{"compound": "alpha-PbO2-type SnO2", "method": "PBE", "energy relative to the Pa-3 structure [meV/atom]": -82.61}
{"compound": "MgO2", "space_group": "R-3m, rhombohedral", "method": "RPBE", "energy relative to the Pa-3 structure [meV/atom]": 57.69}
{"compound": "cubic HfO2", "method": "PET-OMAD-S (machine-learned potential)", "energy relative to the Pa-3 structure [meV/atom]": -81.67}
{"compound": "WZ AlAs", "method": "LDA", "remark": "doubtful: it includes the strain energy of another functional's geometry", "energy relative to the Pa-3 structure [meV/atom]": -120.3}
{"compound": "MgF2", "space_group": "Imma, orthorhombic", "method": "PBEsol", "energy relative to the Pa-3 structure [meV/atom]": 74.08}
{"compound": "PtBi2", "space_group": "P31m", "method": "SevenNet-l3i5 (machine-learned potential)", "energy relative to the Pa-3 structure [meV/atom]": 5.07}
{"compound": "fluorite IrO2", "method": "rSCAN", "remark": "doubtful: it includes the strain energy of another functional's geometry", "energy relative to the Pa-3 structure [meV/atom]": 354.6}
{"compound": "NiTe2", "space_group": "P6_3/mmc, hexagonal", "method": "revTPSS", "remark": "doubtful: it includes the strain energy of another functional's geometry", "energy relative to the Pa-3 structure [meV/atom]": 61.19}